Computed values

Task: estimate the r2SCAN+U+rVV10 result for CrSn2F6 (chromium tin fluoride) (P-1).
Answer: formation energy -2.46 eV/atom

Task: estimate the r2SCAN meta-GGA result for intermetallic La2ScNi2 (P4/mbm).
Answer: formation energy -0.19 eV/atom